Calculated properties

reduced-density amorphous InGaZnO4 (ρ = 5.53 g cm⁻³), In atom (bonded to 6 O; 3.98 Å from the defect) at an O vacancy (charge 0; the missing O was bonded to 3 In and 1 Ga; nearest metals In at 1.7 Å, Ga at 1.8 Å, In at 2.4 Å, In at 2.6 Å and Zn at 3.3 Å) by DFT-r2SCAN (remark: such values missed their lab check, which had only other elements; a learned potential made the glass) → nuclear quadrupole interaction constant C_Q(¹¹⁵In) -154 MHz, asymmetry parameter of the nuclear quadrupole interaction 0.26